According to DFT-PBE, BiAlO3 (R3m) has a calculated band gap of 2.54 eV. At the PBE+D3(BJ) level, ordered W0.5Mo0.5S0.25Se1.75 (No. 8) ((100) in-plane biaxial strain of +1.5%, no out-of-plane cell relaxation) shows a mean distance to the nearest neighbour of 2.508 Å, a shortest distance from W to its first shell of neighbours of 2.419 Å and a longest distance from W to its first shell of neighbours of 2.553 Å. At the DFT-PBE level, YAP (YAlO3) (remark: doubtful: it includes the strain energy of another functional's geometry) shows an energy relative to the R32 structure of -221.6 meV/atom. At the PBE+U level, NaCoCl3 (Cmcm) (+1.6% biaxial strain in the (001) plane) shows a largest spin moment on one atom of 2.633 μB. According to HSE06@PBE, AlNbO4 (P21/c) has a calculated band gap of 3.60 eV. According to vdW-DF2, ordered W0.5Mo0.5O3 (No. 25) has a volume of 14.9 Å³ per atom. At the DFT-HSE06 level, a 2D slab of ZrSSe shows a calculated band gap of 1.45 eV. At the DFT-PBEsol level, Ba2FeTeO6 (Fm-3m) shows a volume of 13.6 Å³ per atom. At the DFT-PBEsol level, ordered Cd0.25Mg0.5Zn0.25O (No. 38) ((001)-plane biaxial strain: -1.2%) shows a lattice constant a of 3.291 Å, a lattice constant b of 7.793 Å, a lattice constant c of 8.309 Å, a density of 4.526 g/cm³, a mean distance to the nearest neighbour of 1.978 Å and a shortest distance from Zn to its first shell of neighbours of 1.987 Å. According to DFT-PBE, ordered Hf0.75Zr0.25O2 (No. 38) ((001) in-plane biaxial strain of +1.5%, no out-of-plane cell relaxation) has an energy relative to the unstrained cell of 8.430 meV/atom and a mean in-plane stress, positive in tension of 8.185 GPa. According to MACE-MPA-0 (machine-learned potential), Co6TiSiGe5 (No. 183) has a bulk modulus of 191 GPa. At the DFT-r2SCAN level, ordered Ga0.5Al0.5P0.25As0.75 (No. 115) ((001)-plane biaxial strain: +1%) (remark: without LO-TO splitting) shows a top optical phonon of 420 cm⁻¹. At the PET-OMat-S (machine-learned potential) level, In4NP2Sb (No. 115) (+2.25% [001]/[100] shear strain) shows an energy relative to the unstrained cell of 1.212 meV/atom and a shear stress of 0.656 GPa. At the DFT-r2SCAN level, YScIn2N4 (No. 166) (-4.5% strain applied along the [11-20] axis) shows a static permittivity of 46.4. At the HSE06@PBE level, ordered HfSn0.5Si0.25Ge0.25O4 (No. 115) (+1.6% strain applied along the [110] axis) shows a calculated band gap of 5.00 eV. According to MACE-MPA-0 (machine-learned potential), ordered In0.5GaAl0.5O3 (No. 146) ((0001)-plane biaxial strain: +1%) has an energy relative to the unstrained cell of 2.667 meV/atom and a mean in-plane stress, positive in tension of 3.985 GPa. At the DFT-PBE level, Cs2CO3 (No. 193) shows a hole mass (harmonic mean over directions) of 2.101 m_e. According to DFT-PBE, ordered Mg0.5Zn0.5Se (No. 156) has a lowest optical phonon at the zone centre (negative if imaginary) of 53.59 cm⁻¹. At the DFT-PBE level, MnCoNi6 (No. 25) shows an energy of formation of -0.04 eV per atom. According to GFN1-xTB (tight binding), ordered Sn0.1Si0.4Ge0.5 (No. 119) ((001)-plane biaxial strain: -1.5%) has a volume of 23.6 Å³ per atom. According to SevenNet-l3i5 (machine-learned potential), L12 MnZn3 (constrained to the VZn3 lattice) has a bulk modulus of 97 GPa. At the MACE-MPA-0 (machine-learned potential) level, Mo2Ru5Co (No. 38) shows a lowest optical phonon at the zone centre (negative if imaginary) of 101.0 cm⁻¹. At the DFT (LDA) level, cubic HfO2 shows an energy of formation of -3.85 eV per atom. When HfO2 (phase not stated) is measured, the formation enthalpy is -1113 kJ/mol (298 K). At the DFT-PBEsol level, a 2D slab of In2S3 (constrained to the Sb2S3 lattice) shows an ionization potential of 5.94 eV.